Computed values

[r2SCAN] ZrTe2O6(010) surface (space group P21/c): adsorption energy of H2O = -0.72 eV
[r2SCAN] Ba2SrO2(O2) (space group P4/nmm), (001) surface (remark: with the H2O split): adsorption energy of H2O = -1.35 eV